Simulation summary

ordered Rb2MgSn0.5Si0.5 in Amm2 by PBE0-1/3 → average volume per atom 40.8 Å^3/atom
Y2SnC in P63/mmc, ε_[11-20] = -2.4%, uniaxial by r2SCAN → average volume per atom 22.2 Å^3/atom
LaNi4Si in Cmmm by PBEsol → average volume per atom 13.9 Å^3/atom
In2Ga3N3Sb2 in R3m by PBEsol → average volume per atom 18.0 Å^3/atom